{"compound": "corundum (Al₂O₃)", "system": "C_Al-Oᵢ complex, most stable geometry for each charge state", "method": "DD-r²SCAN", "remark": "not checked against measurements", "relaxation volume for q = +1, E_F at the VBM [Å3]": 9.0, "Ω_rel for q = +1 with E_F at the conduction-band minimum [Å3]": 17.0, "dE_f/dε_∥ ((001) biaxial strain, tension positive, charge state +1, E_F = E_VBM) [meV/%]": -268, "minimum ∂E_form/∂ε over orientations, uniaxial tension along [100] with lateral relaxation, charge state +1, Fermi level at E_v [meV/%]": -131, "formation energy change per unit tensile strain under [100] uniaxial stress, highest value over orientations, q = +1, E_F at the valence band maximum [meV/%]": -72}
{"compound": "B2 NiAl", "space_group": "Pm-3m", "system": "Ni on Al's site", "method": "DFT-r2SCAN", "remark": "not checked against measurements", "defect relaxation volume [Å3]": -3.1, "rate of change of formation energy with (001) in-plane biaxial tensile strain [meV/%]": 25, "slope of defect formation energy vs. axial tensile strain, uniaxial stress in the [100] direction [meV/%]": 8}
{"compound": "beta-Ga₂O₃", "space_group": "#12", "system": "Fᵢ center, most stable configuration on the diffusion path", "method": "DFT-r2SCAN", "remark": "not checked against measurements", "relaxation volume for q = -1, E_F at the VBM [Å3]": 10.1, "Ω_rel for q = -1 with E_F at the conduction-band minimum [Å3]": 2.9}
{"compound": "baddeleyite-type HfO₂", "system": "Pᵢ center, most stable configuration on the diffusion path", "method": "DFT-HSE06", "remark": "not checked against measurements", "relaxation volume for q = -1, E_F at the VBM [Å3]": 8.1, "Ω_rel for q = -1 with E_F at the conduction-band minimum [Å3]": 8.0}
{"compound": "cubic diamond (C)", "system": "Znᵢ center, most stable configuration on the diffusion path", "method": "DFT-r2SCAN", "remark": "this method missed its lab check", "relaxation volume for q = +2, E_F at the VBM [Å3]": 16.3, "Ω_rel for q = +2 with E_F at the conduction-band minimum [Å3]": 17.9}
{"compound": "4H-SiC", "system": "B_C-B_Si complex, most stable geometry for each charge state", "method": "DFT-HSE06", "remark": "not checked against measurements", "relaxation volume for q = -1, E_F at the VBM [Å3]": -1.2, "Ω_rel for q = -1 with E_F at the conduction-band minimum [Å3]": -1.6, "dE_f/dε_∥ ((001) biaxial strain, tension positive, charge state -1, E_F = E_VBM) [meV/%]": 77, "minimum ∂E_form/∂ε over orientations, uniaxial tension along [100] with lateral relaxation, charge state -1, Fermi level at E_v [meV/%]": 15, "formation energy change per unit tensile strain under [100] uniaxial stress, highest value over orientations, q = -1, E_F at the valence band maximum [meV/%]": 38}
{"compound": "HfSiO4", "space_group": "I41/amd", "system": "interstitial C, in the lowest form on its migration path", "method": "DFT-r2SCAN", "remark": "a rival form or path lies close; not checked against measurements", "relaxation volume for q = -2, E_F at the VBM [Å3]": 10.7, "Ω_rel for q = -2 with E_F at the conduction-band minimum [Å3]": 2.7}
{"compound": "zinc-blende InP", "system": "Hᵢ center, most stable geometry for each charge state", "method": "DFT-HSE06", "relaxation volume for q = -1, E_F at the VBM [Å3]": 1.0, "Ω_rel for q = -1 with E_F at the conduction-band minimum [Å3]": -13.2, "dE_f/dε_∥ ((001) biaxial strain, tension positive, charge state -1, E_F = E_VBM) [meV/%]": -4, "minimum ∂E_form/∂ε over orientations, uniaxial tension along [110] with lateral relaxation, charge state -1, Fermi level at E_v [meV/%]": -8, "formation energy change per unit tensile strain under [110] uniaxial stress, highest value over orientations, q = -1, E_F at the valence band maximum [meV/%]": 4}